Calculated properties

| formula | system | theory | remark | core-level Mo 3d5/2 binding energy (from the Fermi level, calibrated to one measured line) [eV] | core-level Mo 3d5/2 binding-energy shift (relative to the substrate's own line) [eV] | initial-state part of the Mo 3d5/2 shift (relative to the substrate's own line) [eV] | final-state (screening) part of the Mo 3d5/2 shift (relative to the substrate's own line) [eV] |
|---|---|---|---|---|---|---|---|
| Mo(110), with half a layer of O in threefold hollows (2×1) | surface Mo atom (bonded to 2 O and 10 Mo, and to O of the adsorbate; 1.1 Å below the adsorbate-free surface's top heavy atom) beside intact adsorbed tricarbonyl(2,3-dimethylbutadiene)ruthenium, coverage 0.89 per nm² | r2SCAN ΔSCF on r2SCAN+rVV10 geometries | its lab check passed, but had no case like this; at best metastable, as a reacted form is lower | 228.33 | 0.43 | 0.54 | -0.11 |